SevenNet-l3i5 (machine-learned potential) run on MgLaZn2Ge2 [P-3m1] finished: single-crystal elastic constant C44 = 22.46 GPa, Poisson's ratio (Voigt–Reuss–Hill average) = 0.360, polycrystalline P-wave velocity = 3.748 km s⁻¹, aggregate shear-wave velocity VS = 1.752 km s⁻¹, θD from elastic constants = 216.0 K
HSE06 run on YLa [P-3m1] finished: single-crystal elastic constant C44 = 13.11 GPa, Poisson's ratio (Voigt–Reuss–Hill average) = 0.293, polycrystalline P-wave velocity = 3.154 km s⁻¹, aggregate shear-wave velocity VS = 1.706 km s⁻¹, θD from elastic constants = 170.8 K
SevenNet-0 (machine-learned potential) run on Ta3Mo3Ge2Si [P-62m] finished: single-crystal elastic constant C44 = 43.29 GPa, Poisson's ratio (Voigt–Reuss–Hill average) = 0.409, polycrystalline P-wave velocity = 4.409 km s⁻¹, aggregate shear-wave velocity VS = 1.732 km s⁻¹, θD from elastic constants = 231.5 K
PET-MAD-S 1.6 (machine-learned potential) run on BAl6P6As [R3m] finished: single-crystal elastic constant C44 = 44.88 GPa, Poisson's ratio (Voigt–Reuss–Hill average) = 0.254, Vickers hardness (empirical model) = 7.461 GPa, polycrystalline P-wave velocity = 7.564 km s⁻¹, aggregate shear-wave velocity VS = 4.342 km s⁻¹, θD from elastic constants = 532.4 K
PET-OMat-S (machine-learned potential) run on V3Mo2 [R-3m] finished: single-crystal elastic constant C44 = 68.85 GPa, Poisson's ratio (Voigt–Reuss–Hill average) = 0.396, polycrystalline P-wave velocity = 5.789 km s⁻¹, aggregate shear-wave velocity VS = 2.402 km s⁻¹, θD from elastic constants = 333.2 K
Stillinger-Weber (force field) run on Cd4SSeTe2 [P-42m] finished: single-crystal elastic constant C44 = 30.50 GPa, Poisson's ratio (Voigt–Reuss–Hill average) = 0.276, polycrystalline P-wave velocity = 3.812 km s⁻¹, aggregate shear-wave velocity VS = 2.120 km s⁻¹, θD from elastic constants = 226.4 K
GGA-PBEsol run on KIBr2 [P63/mmc] finished: single-crystal elastic constant C44 = 0.16 GPa
PET-OMat-S+D3(BJ) (machine-learned potential) run on BaCaPCl [R3m] finished: single-crystal elastic constant C44 = 18.17 GPa, Poisson's ratio (Voigt–Reuss–Hill average) = 0.272, polycrystalline P-wave velocity = 4.083 km s⁻¹, aggregate shear-wave velocity VS = 2.286 km s⁻¹, θD from elastic constants = 245.2 K
PET-MAD-S 1.6+D3(BJ) (machine-learned potential) run on Cd4MgSTe4 [R3m] finished: single-crystal elastic constant C44 = 10.25 GPa, Poisson's ratio (Voigt–Reuss–Hill average) = 0.364, polycrystalline P-wave velocity = 3.344 km s⁻¹, aggregate shear-wave velocity VS = 1.545 km s⁻¹, θD from elastic constants = 162.9 K
SevenNet-l3i5 (machine-learned potential) run on K4Na2AsBi [P-6m2] finished: single-crystal elastic constant C44 = 6.87 GPa, Poisson's ratio (Voigt–Reuss–Hill average) = 0.290, polycrystalline P-wave velocity = 2.835 km s⁻¹, aggregate shear-wave velocity VS = 1.542 km s⁻¹, θD from elastic constants = 153.7 K
PET-OMAD-S (machine-learned potential) run on Y2ZnAl3 [P6_3/mmc] finished: single-crystal elastic constant C44 = 44.56 GPa, Poisson's ratio (Voigt–Reuss–Hill average) = 0.228, polycrystalline P-wave velocity = 5.426 km s⁻¹, aggregate shear-wave velocity VS = 3.221 km s⁻¹, θD from elastic constants = 394.9 K
CHGNet 0.3.0+D3(BJ) (machine-learned potential) run on KCe2FeO6 [R-3] finished: single-crystal elastic constant C44 = 18.95 GPa, Poisson's ratio (Voigt–Reuss–Hill average) = 0.297, polycrystalline P-wave velocity = 4.512 km s⁻¹, aggregate shear-wave velocity VS = 2.423 km s⁻¹, θD from elastic constants = 323.0 K